Compound & Case & Functional & Result \\
\hline
antipolar Pbca polymorph of ZrO2 co-substituted with lanthanum (6.25% of metal sites) and scandium (6.25% of metal sites) and compensated by oxygen vacancies (3.12% of oxygen sites) & zero external stress, random alloy modelled by one Zr28La2Sc2O62 SQS & r2SCAN+rVV10 & mean Bader charge of La 2.12 e; mean Bader charge of Zr 2.68 e; mean Bader charge of Sc 2.14 e; mean Bader charge of O -1.35 e \\
antipolar Pbca-Hf0.5Zr0.5O2 with 12.5% of the host cations replaced by lanthanum and 6.25% by molybdenum & zero external stress, random alloy modelled by one Hf13Zr13La4Mo2O64 SQS & r2SCAN+rVV10 & mean Bader charge of La 2.15 e; mean Bader charge of Hf 2.73 e; mean Bader charge of Zr 2.68 e; mean Bader charge of Mo 2.83 e; mean Bader charge of O -1.32 e \\